DFT results

With DFT-r2SCAN, we obtain for H_i in amorphous InGaZnO4 generated with a cooling rate of 3 K/ps (EF − E_CBM = 0, Δμ = 0 with respect to ½H2) (remark: a learned potential made the glass; not checked against measurements; some of its traps are shallow in r2SCAN, and may ionise in a larger cell) a standard deviation of the defect formation energy across sites (q = -1) of 0.31 eV.
Calculations on cubic zinc-blende GaN with 16.7% of the cations substituted by Zn and 8.33% by Nb (zero pressure, one Ga36Zn8Nb4N48 SQS) with DFT-r2SCAN (remark: not checked against measurements) yield an a of 4.548 angstrom.
Calculations on tricarbonyl(trimethylenemethane)ruthenium adsorbed on a full inhibitor layer of (dimethylamino)dimethyl(3,3,3-trifluoropropyl)silane (bound by SiMe2(C2H4CF3)(NMe2) + H* → SiC5H10F3* + C2H7N; 0.7 per nm²) on model SiOCH: methylated a-SiO2, 2.8 Si-CH3 nm⁻², 1.4 OH nm⁻² (cell footprint 1.45 nm²) with optB88-vdW//r2SCAN+rVV10 (remark: not checked against measurements; one patch of a glass that a learned potential made; the slab may have a lower form) yield an adsorption energy for molecular (undissociated) adsorption, negative if favorable of -0.78 eV.
With r2SCAN on r2SCAN+rVV10 geometries, we obtain for an O atom (in C2H3O2; bonded to C; accepting 3 H bonds from O) of reacted acetic acid (split into C2H3O2 (on Hf) and H (on O)) on hydroxyl-terminated monoclinic HfO2 (-111) (terminal OH: 2.3 nm⁻², bridging OH: 2.3 nm⁻², H2O: 2.3 nm⁻²) (at a coverage of 0.76/nm²) (remark: other products may be lower) a ground-state Bader charge of O of -1.25 e, a Q_Bader of O (final state, incl. core-hole charge) of -0.72 e and a Bader electrons gained by the adsorbate upon core-hole creation (overestimates the charge transfer) of 0.19.
With RPBE//rev-vdW-DF2, we obtain for the reaction SiH3F* → SiH3* + F* on Si-terminated Mo5Si3(110) (remark: it probably has a faster way to split) a transition-state energy relative to the adsorbed reactant of 1.37 eV and a transition-state level on the energy profile, with the gas-phase reactant as zero of 0.74 eV.
With rev-vdW-DF2//r2SCAN+rVV10, we obtain for the reaction Si-H* + MoCl5 → Si-MoCl4* + HCl (ligand exchange on a hydrogen-ended surface) on dimerized Si(100)-(2×1), θ(H) = 1 ML, one H on every dimer atom (cell cross-section 1.18 nm² parallel to the surface) (remark: not checked against measurements) a ΔE_ads before reaction (negative if bound) of -0.71 eV, an E(separated products) − E(separated reactants) of -0.27 eV, an energy change from separated reactants to products still adsorbed on the surface of -0.42 eV and a desorption energy E_des (gaseous product) of 0.15 eV.
Calculations on a nearest-neighbor Sn(Ga)–Va(Ga) pair in wurtzite gallium nitride (spin magnetic moments of 3 and 2 μB in charge states +1 and 0, respectively) with DD-r2SCAN (remark: the spin is unsure; such values missed their lab check) yield a vertical PL energy, conduction band electron captured by the defect at q = +1 of 1.87 eV, a vertical defect-to-conduction-band transition energy, initial charge 0 of 3.14 eV, an Eem for hole capture at q = 0 (vertical, if radiative) of 0.55 eV and a vertical absorption energy for exciting a valence band electron to the defect at charge +1 of 1.82 eV.
With r2SCAN+rVV10, we obtain for a ferroelectric Pca2_1 ZrO2(001) film sandwiched between B-terminated ZrB2(0001) electrodes under short-circuit conditions (8 cation planes thick, AlB2-type ZrB2 strained to fit the film, abrupt single-domain model, polarization counted from cubic fluorite, at the interface that the polarization points toward) (remark: not checked against measurements; the film reconstructed here) a surface density of contacts between the film's O and the electrode's B of 6.3 per nm², a shortest contact distance between film O and electrode B atoms of 1.47 angstrom, a mean interfacial bond length between film O and electrode B of 1.51 angstrom, a surface density of contacts between the film's Zr and the electrode's B of 27.5 per nm², a shortest contact distance between film Zr and electrode B atoms of 2.45 angstrom and a mean interfacial bond length between film Zr and electrode B of 2.68 angstrom.
With LAK ΔSCF on r2SCAN geometries, we obtain for an In atom (neighbours O at 2.03, 2.05, 2.06 and 2.12 Å; nearest metal In at 3.33 Å; 2.32 Å from the defect) at an O vacancy (charge +2; the missing O was bonded to 4 In; nearest metals In at 2.2 Å, In at 2.3 Å, In at 2.3 Å, In at 2.7 Å and In at 3.6 Å) in amorphous In2O3 (remark: not checked against measurements; a learned potential made the glass; includes a lasting rearrangement of the glass; without the cell's charged background, about 0.2 eV higher per unit of positive charge) an In 3d XPS binding energy shift vs. the mean over In atoms in the defect-free film of 0.03 eV.
With ωB97M-V/SMD//B3LYP-D4, we obtain for the wet-etch step in which aqueous HF2⁻ and NH4⁺ together break the Mo-O bond of the MoO3 model MoO2(OH)-OMoO2OH (extra explicit H2O: 3, etchant: 1 mol/L, preassociated, pathway: metal binds incoming ligand first) (remark: this method missed its lab check; includes the metal's uptake of water; the metal may hold too few waters; forms with a further bridge, which can be much lower, were left out) an electronic energy ΔE of the prereaction complex referenced to the free reactants of -72.9 kJ mol⁻¹, an electronic energy of TS1 (Mo–F bond formation and H transfer) relative to the separated reactants of -59.0 kJ mol⁻¹, a ΔEel of the intermediate vs. separated reactants (scissile bond intact, new non-aqua ligand on the metal) of -81.8 kJ mol⁻¹, an electronic energy of TS2 (Mo–O bond cleavage and 2 H transfers) relative to separated reactants of -49.9 kJ mol⁻¹ and an electronic energy of the post-reaction complex with respect to the separated reactants of -59.1 kJ mol⁻¹.
With DFT-r2SCAN, we obtain for the coherent twin interface on the (111) plane in cubic ruthenium (Fm-3m) (εzz = −3% (z ∥ plane normal), enthalpy at the corresponding fixed σzz) (remark: not checked against measurements) a fault energy per unit area of -358 mJ/m².
Calculations on S-decorated O vacancy near the interface of amorphous SiO2 on amorphous InGaZnO4 (interface model 2) (2.3 Å into the a-InGaZnO4 from interface 1) with DFT-r2SCAN (remark: one site in one model; the glass itself may hold the carrier; includes a wider rearrangement of the stack; the same calculation in HSE06 missed its lab check) yield a (+2/0) charge transition level above the VBM of amorphous InGaZnO4 of 0.63 eV.
Calculations on the 6-cation-layer rutile (P42/mnm) TiO2(100) slab in vacuum (2×2 supercell, 1 NH3 adsorbed on each surface per 54 Å² cell) with r2SCAN+rVV10 (remark: not checked against measurements; these methods wrongly put other TiO2 phases below rutile) yield an excess energy over bulk rutile (space group P42/mnm) and isolated NH3 at 0 K of 206.4 meV per cation.
Calculations on wurtzite Al0.75Sc0.25N with La on 16.7% of the cation sites ((0001) film at +1% biaxial strain, one quasi-random Al28Sc12La8N48 cell, uniform polarization reversal through the layered hexagonal structure) with HSE06 on r2SCAN+rVV10 geometries yield a computed VBM–CBM gap (at the transition state) of 2.35 eV.
Calculations on the etch step (*Ge)GeBr3 → *GeBr + GeBr2(g) (GeBr2 leaving; once the site has reacted with 2 Br2) on (2×1) Ge(100) with one bromine atom chemisorbed on each atom of the surface dimers (computational cell spanning 1.28 nm² in the surface plane) with RPBE//r2SCAN+rVV10 (remark: r2SCAN+rVV10 missed its lab check on barriers; includes the strain of a crowded layer; may include the relief of strain in an etched pit; other bonds change too) yield a reverse activation energy relative to the adsorbed products of 1.78 eV.
With HISS, we obtain for a regular O atom near the interface of amorphous Al2O3 on amorphous InGa3Zn2O8 (1.6 Å into the amorphous InGa3Zn2O8 from interface 2, total charge +1, reaction: O-H → H on another O, sought towards the channel's middle) (remark: one path at one site in one model; the products have a lower arrangement; not checked against measurements) a barrier height for the reverse reaction of 0.08 eV and an energy change of the reaction (products minus reactants) of 0.61 eV.
Calculations on the dissociation of adsorbed CCHCHCHCHCC into adsorbed CCCHCHCHCC and H on Mo(110) with harmonic transition-state theory on r2SCAN+rVV10//rev-vdW-DF2 (remark: the same calculation in rev-vdW-DF2 missed its lab check on barriers) yield a lg(k_fwd/s⁻¹) at 200 °C of 4.5, a lg(k_fwd/s⁻¹) at 300 °C of 6.0, a lg(k_fwd/s⁻¹) at 400 °C of 7.1 and a lg(k_rev/s⁻¹) at 300 °C, site-normalised, unit coverages of 2.9.
With rev-vdW-DF2//PBE0-D3(BJ), we obtain for the gas-phase reaction ScCp2Cl → ScCp2 + Cl (remark: not checked against measurements) a reaction enthalpy at 298 K of 483.9 kJ mol⁻¹.
With one-shot HSE06 on r2SCAN+rVV10 orbitals and geometries, we obtain for the 6-cation-layer rutile (P42/mnm) SnO2(100) slab in vacuum (2×1 supercell, 2 HF adsorbed on each surface per 30 Å² cell) (remark: not checked against measurements; sensitive to the arrangement of H; a one-shot gap may be too wide; the k-mesh can miss a band edge) a mean electron affinity χ of the two faces, referenced to the bulk conduction band minimum of 6.45 eV.
Calculations on one Sr atom on a free-standing graphene membrane from which one C atom has been removed (at the site where it adsorbs) with r2SCAN+rVV10 yield an atoms-in-molecules (AIM) charge on Sr of 1.47 e, a local magnetic moment on the Sr atom from Hirshfeld partitioning of 0.00 Bohr magnetons, a spin moment of the whole cell (N↑ − N↓) of 0 Bohr magnetons and a distance of closest approach between Sr and C atoms of 2.44 angstrom.
With r2SCAN+rVV10 on rescaled rev-vdW-DF2 geometries, we obtain for Cl in place of one Ta atom in the top plane of the Ta(110) surface (Cl relaxes off the site) (remark: the same calculation in rev-vdW-DF2 missed its lab check on pure metals) a Cl-for-Ta substitutional energy with μ(Cl) = E(HCl, gas) − ½E(H2, gas) and μ(Ta) = E(solid Ta) per atom of -1.32 eV and a segregation energy E_seg with respect to the same type of site at a depth of 4.6 Å (negative if this site is favoured) of -3.73 eV.
Calculations on a free-standing (-101) film of 8 cation layers cut from monoclinic (P21/c) ZrO2 (with 3 × (O replaced by 2 F) on each face per 35 Å² cell) with PBEsol on r2SCAN+rVV10 geometries (remark: not checked against measurements) yield a surface energy per unit area (mean of both faces, relative to the crystal and free HF and H2O at 0 K) of -0.90 J m⁻², an E_form referenced to monoclinic P21/c bulk and free molecular HF and H2O at 0 K of -248.0 meV per cation, a surface reaction energy for HF on the bare film, per O swapped for 2 F with H2O eliminated (negative if downhill) of -1.649 eV and a magnitude of the vacuum-level offset between the two faces of 0.00 eV.
Calculations on gaseous TeCl(OMe) (name: chloro(methoxo)tellurium) with ωB97X-D3(BJ) yield a Te partial atomic charge (Hirshfeld) of 0.30 e, a Cl partial atomic charge (Hirshfeld) of -0.16 e and a sum of Hirshfeld atomic charges over the OCH3 ligand of -0.15 e.
With DFT-r2SCAN, we obtain for the point defect Va(Al) in cubic Al1 Mo3 (Pm-3n) (remark: not checked against measurements) a migration volume of 5.9 Å3, a harmonic transition state theory (hTST) attempt frequency of 1000 THz and an imaginary mode frequency at the transition state (absolute value) of 2.9 THz.
Calculations on the gas-phase reaction Cu(hfac)2 + NH3 → Cu(NH2)(hfac) + Hhfac (hfac: hexafluoroacetylacetonato) with r2SCAN-D4//PBE0-D3(BJ) (remark: not checked against measurements) yield a reaction enthalpy at 298 K of 107.2 kJ mol⁻¹.
Calculations on the elementary step CH2CHCH* → C2H2* + CH2* on Ni-terminated δ-phase Ni2Si(100) (b < a < c setting) with rev-vdW-DF2 (remark: not checked against measurements) yield a reaction energy with each species adsorbed separately of 0.59 eV.
With CCSD(T)//ωB97X-D3(BJ), we obtain for the gas-phase dissociative ionization e⁻ + SiF(NHMe) → SiF + NHMe⁺ (rearranged) + 2 e⁻ (remark: not checked against measurements) a thermochemical reaction threshold ΔE(0 K) of 10.38 eV.
Calculations on the complexation equilibrium [Mg(H2O)6]²⁺ + SO4²⁻ ⇌ [Mg(SO4)(H2O)5] + H2O in water (ligand, in any protonation state: sulfate) with LC-ωPBE-D3(BJ)/SMD//B3LYP-D4 with no outer waters (remark: the same calculation in ωB97M-V/SMD missed its lab check; the method's mean absolute error on like measurements is 8.8 log units) yield a log10 of the association constant at 25 °C of 8.6.
With ωB97M-V with measured sublimation enthalpies, we obtain for the reaction PtF6(g) + 3 H2(g) → Pt(s) + 6 HF(g) (remark: this method missed its lab check) a ΔH_298K for the reaction of -11.27 eV.
Calculations on a pair of neutral Cl and Cu atoms in vacuum (most stable electronic state found, E = 0 for the dissociated atoms) with scalar-relativistic MP2 (remark: not checked against measurements) yield an interaction energy at a separation of 1.1 Å of 36.63 eV, an interaction energy at a separation of 1.2 Å of 21.85 eV, an interaction energy at a separation of 1.3 Å of 12.06 eV, an interaction energy at a separation of 1.4 Å of 5.622 eV, an interaction energy at a separation of 1.5 Å of 1.478 eV and an interaction energy at a separation of 1.6 Å of -1.099 eV.
Calculations on the decomposition SiHF* → SiF* + H* over Si-terminated PtSi(011), indexed with b < a < c with rev-vdW-DF2 (remark: this method missed its lab check; the barrier may be too low, as DFT didn't follow the whole path) yield a transition-state energy relative to the adsorbed reactant of 0.47 eV.
Calculations on a Si atom (bonded to 4 O at 1.61 to 1.62 Å; 5.9 Å into the amorphous SiO2 from the interface) in a stack of (001)Si/SiO2 structure at 1.5% equibiaxial compressive strain with r2SCAN ΔSCF on HSE06 geometries (remark: atoms' shifts narrowly missed their lab check; one small model of the interface; the frozen core made Si's shifts 12% too large in test molecules; includes this model's interface dipole) yield a Si 2p binding energy shift relative to the average inside the Si layer of 4.26 eV.